Calculated properties

## Ca₂Pd₃Bi₄ (I4/mmm)
r2SCAN+rVV10 results
spectral width of the hyperbolic regime: 0.00 eV
mean ε2 over 800–2500 nm (interband only, no Drude term): 39

## CsPdPu2S4 (Cmcm)
r2SCAN meta-GGA results
DOS(EF): 0.55 per eV per atom

## C₁₆H₁₂N₂O₂ (P2₁/c)
HSE06 hybrid DFT results
calculated minimum direct energy gap: 2.81 eV
bandgap calculated with spin–orbit coupling (SOC): 2.69 eV

## Cs₂ThPo₃ (C2/m)
r2SCAN+rVV10 results
Cs 5p electron count per atom (filled states): 6.0
centroid of the occupied Cs 5p PDOS (E_VBM = 0): -8.35 eV
Th 6d electron count per atom (filled states): 2.3
centroid of the occupied Th 6d PDOS (E_VBM = 0): -1.72 eV
Th 5f electron count per atom (filled states): 0.6
centroid of the occupied Th 5f PDOS (E_VBM = 0): -0.46 eV